Calculated properties

Measurements on Al2O3 (α, R-3c) find a formation enthalpy of -1675.7 kJ/mol. When Al2O3 in Pbcn is calculated with SevenNet-0 (machine-learned potential), the formation energy from the elements is -2.96 eV/atom. We ran MACE-MPA-0 (machine-learned potential) on WSiC$_2$ in Pmn2$_1$ and found that its G$_{VRH}$ is 89.36 GPa, its Young's modulus E in the Hill approximation is 230.4 GPa, its Hill-averaged Poisson ratio is 0.289, its longitudinal sound speed in the polycrystalline material is 5.946 km/s, its isotropic aggregate V$_S$ is 3.237 km/s and its θ$_D$ from elastic constants is 476.5 K.